Simulation summary

crystal & case & functional & remark & result \\
\hline
amorphous SiO2 with 4.1 OH per nm² & etch step (*O)3SiF + HF(g) → (*O)2SiF2 + *OH (HF breaking the Si-O back bond, with a neighbouring group of the surface as the proton's relay), at a site where one Si atom starts bonded to F at 1.58, O at 1.60, O at 1.61, O at 1.63 Å, 1.45 nm² cell & transition-state theory on ωB97M-V//r2SCAN+rVV10 with a CCSD(T) cluster correction & r2SCAN+rVV10 missed its lab check on barriers; one patch of a glass that a learned potential made; one site of one small amorphous model; the reference surface relaxed to a lower form; the surface is metastable, as it has a lower form & log10 of the reaction rate per free site (s⁻¹) from the gas at 1 Torr and 25 °C -6.3; log10 of the reaction rate per free site (s⁻¹) from the gas at 1 Torr and 250 °C -2.8; log10 of the reaction rate per free site (s⁻¹) from the gas at 1 Torr and 600 °C -0.8; common logarithm of the elementary-step rate constant in s⁻¹ at 25 °C, referenced to the adsorbed state -3.8; common logarithm of the elementary-step rate constant in s⁻¹ at 250 °C, referenced to the adsorbed state 3.0; common logarithm of the elementary-step rate constant in s⁻¹ at 600 °C, referenced to the adsorbed state 6.7 \\
clean Si(001)-(2×1) under +1.5% biaxial strain & reaction AsH3(g) → AsH2* + H* (dissociative adsorption) at the two atoms of one dimer (bare Si and bare Si), 2.44 nm² supercell & transition-state theory on rev-vdW-DF2//r2SCAN+rVV10 & r2SCAN+rVV10 missed its lab check on barriers & log10 of the reaction rate per free site in s⁻¹ from the gas at 1 Torr and 400 °C 4.5; log10 of the reaction rate per free site in s⁻¹ from the gas at 1 Torr and 600 °C 4.1; log10 of the reaction rate per free site in s⁻¹ from the gas at 1 Torr and 800 °C 3.9; log10 of the reaction rate per free site in s⁻¹ from the gas at 1 Torr and 1000 °C 3.7; log k (base 10, s⁻¹) referenced to the adsorbed state, T = 400 °C 9.2; log k (base 10, s⁻¹) referenced to the adsorbed state, T = 600 °C 10.0 \\